gas-phase dissociative ionization e⁻ + ScCl2(NHMe) → ScCl(NHMe) + Cl⁺ + 2 e⁻ | CCSD(T)//ωB97X-D3(BJ) (remark: not checked against measurements) | thermochemical threshold energy at 0 K 18.34 eV
an isolated pair of neutral Ba and Au atoms, lowest electronic state found, head-on collision, by centre-of-mass energy | scalar-relativistic CCSD(T) (remark: not checked against measurements) | distance of closest approach (at 1 eV) 2.116 Å | distance of closest approach (at 3 eV) 2.009 Å | distance of closest approach (at 10 eV) 1.804 Å | distance of closest approach (at 30 eV) 1.563 Å | distance of closest approach (at 100 eV) 1.284 Å | distance of closest approach (at 300 eV) 1.038 Å
monoclinic (P21/c) ZrO2 with Ti on 6.25% of the cation sites, clamped to the polar phase's (001) plane at 0% biaxial strain, in its own lowest orientation, one quasi-random Zr30Ti2O64 cell | PBEsol (remark: not checked against measurements) | energy relative to the polar Pca21 film -49.7 meV per formula unit
decomposition of adsorbed CCHCHCC to adsorbed CHCC and adsorbed CHC on the Ru(10-15) surface | RPBE//rev-vdW-DF2 | activation barrier from the adsorbed reactant 1.05 eV